Q: What does r2SCAN give for an O atom (bonded to 2 In and 1 Ga; 3.34 Å from the defect) at interstitial H (charge -1; as H on metal; nearest metals Zn at 1.6 Å, Zn at 1.8 Å, In at 2.6 Å, Ga at 3.1 Å and Ga at 3.4 Å) in non-crystalline In–Ga–Zn oxide with [In]:[Ga]:[Zn] = 2:3:1 (remark: not checked against measurements; a learned potential made the glass; usually not the lowest form at this charge; includes a lasting rearrangement of the glass; without the cell's charged background, about 0.2 eV higher per unit of positive charge; with the core hole its sign may differ)?
A: The O 1s BE shift (initial state only) vs. mean O BE of the defect-free film is -0.23 eV and the initial-state chemical shift of the O 1s XPS binding energy from the same atom's defect-free value is 0.16 eV.

Q: What does r2SCAN give for an O atom (bonded to 3 In and 1 Ga; 3.78 Å from the defect) at an O vacancy holding two H (charge 0; as two H on metals; the missing O was bonded to 1 In and 2 Ga; nearest metals Ga at 2.0 Å, Ga at 2.1 Å, In at 2.4 Å, In at 2.9 Å and Ga at 3.6 Å) in amorphous indium-gallium oxide (2:1 In:Ga) (remark: not checked against measurements; a learned potential made the glass; with the core hole its sign may differ)?
A: The O 1s BE shift (initial state only) vs. mean O BE of the defect-free film is -0.34 eV and the initial-state chemical shift of the O 1s XPS binding energy from the same atom's defect-free value is 0.04 eV.